* K3TmSc2O6 in C2/m: r2SCAN shifted to the HSE06 gap refractive index at 589 nm (perpendicular to the ab plane) 1.81, refractive index at 589 nm (along a) 1.89, refractive index at 589 nm (along b) 1.89
* BaAsSe2 in C2: r2SCAN+rVV10 shifted to the HSE06 gap refractive index at 589 nm (nearly perpendicular to the ab plane) 2.67, refractive index at 589 nm (along b) 2.92, refractive index at 589 nm (at 3° from a) 3.97
* LiTlCl4 in C2/m: r2SCAN+rVV10 shifted to the HSE06 gap refractive index at 589 nm (at 55° from a) 1.94, refractive index at 589 nm (along b) 1.96, refractive index at 589 nm (at 28° from c) 2.09
* RbYVBr6 in P-31c: r2SCAN+U+rVV10 shifted to the HSE06 gap refractive index at 589 nm (across c) 1.80, refractive index at 589 nm (along c) 1.77
* Cd2Os(CN)6 in P-31m: r2SCAN shifted to the HSE06 gap refractive index at 589 nm (across c) 2.00, refractive index at 589 nm (along c) 2.16
* K3Nd2HoO6 in C2/m: r2SCAN shifted to the HSE06 gap refractive index at 589 nm (perpendicular to the ab plane) 1.80, refractive index at 589 nm (along a) 1.89, refractive index at 589 nm (along b) 1.89
* Li5PSe4F2 in Amm2: r2SCAN shifted to the HSE06 gap refractive index at 589 nm (along a) 2.36, refractive index at 589 nm (along b) 2.23, refractive index at 589 nm (along c) 2.21
* Al2C in P63/mmc: r2SCAN shifted to the HSE06 gap refractive index at 589 nm (across c) 4.34, refractive index at 589 nm (along c) 4.15